First-principles data

Within transition-state theory on HSE06-D3(BJ)//r2SCAN+rVV10 (no better than guessing on published processes), the initial uptake of Mo(CO)6 with no inhibitor on a-Si3N4 (4.3 NH2/nm², 4.3 NH/nm²) vs. a-SiO2 (4.1 OH/nm²) (precursor pressure at the surface 10 Pa) (remark: r2SCAN+rVV10 missed its lab check on sticking probabilities; first steps on ideal surfaces, not a film's selectivity; one patch of a glass that a learned potential made; the slab has a lower form; this approach missed its lab check on selectivity) is found to have a decadic logarithm of the uptake rate ratio r(Si3N4)/r(SiO2) at 150 °C of -2.7, a decadic logarithm of the uptake rate ratio r(Si3N4)/r(SiO2) at 250 °C of -2.1 and a decadic logarithm of the uptake rate ratio r(Si3N4)/r(SiO2) at 350 °C of -1.8.